We ran transition-state theory on HSE06-D3(BJ)//r2SCAN+rVV10 on the reaction O-H* + Ru(EtCp)2 → O-Ru(EtCp)* + EtCpH (Ru(EtCp)2 = bis(ethylcyclopentadienyl)ruthenium) at a full inhibitor layer of butanethiol (bound by BuSH + OH* → C4H9S* + H2O; 3.0 per nm²), less one molecule per cell, on monoclinic ZrO₂(1̄11), hydroxylated (4.5 bridging OH per nm²) (1.33 nm² cell, gas at 10 Pa) (remark: not checked against measurements; from a constrained structure, not a true saddle; other bonds change too; with estimated vibrations) and found that its log10 of the reverse rate constant in s⁻¹ (250 °C) is 11.7.